Simulation summary

- wurtzite aluminum nitride in P6₃mc, no. 186, Sc on the Al site next to Ti on the Al site (ScAl–TiAl), charge 0, spin 1/2, about Cs symmetry, nucleus: Al with 4 N at 1.88 to 1.91 Å, 2.98 Å from the atom with the most spin, mean of 2 alike: PBEsol on HSE06 geometries (remark: the sign means little, as η is near 1) quadrupole coupling eQVzz/h of ²⁷Al 2.86 MHz
- α-Al2O3 in R-3c, Co on Al's site, charge -1, spin 3/2, about C3 symmetry, nucleus: Al with 6 O at 1.83 to 2.02 Å, 2.78 Å from the atom with the most spin, mean of 3 alike: PBEsol on HSE06 geometries quadrupole coupling eQVzz/h of ²⁷Al 1.72 MHz, net spin on the atom (in its Voronoi cell) -0.001 electrons